surface reaction Mo(NH₂)Cl₄(ads) → Mo(NH)Cl₄(ads) + H(ads) on the Mo/N-terminated (001) plane of β-Mo₂N | r2SCAN+rVV10//rev-vdW-DF2 (remark: this method puts whole depositions too far uphill; may include the slab's own magnetism) | reaction energy with each species adsorbed separately: 0.33 eV
bare Mo(110), reaction Mo(NMe2)4 → C8H23MoN4* + H* (by C-H scission; Mo(NMe2)4 = tetrakis(dimethylamido)molybdenum) at a full inhibitor layer of acetylacetone (enol) (bound by Hacac → C5H7O2* + ½ H2; 3.3 per nm²), 1.54 nm² cell | rev-vdW-DF2//r2SCAN+rVV10 (remark: not checked against measurements; a product has no bond to the surface, and might desorb) | reaction energy with the products still adsorbed, referenced to the separated reactants: 0.31 eV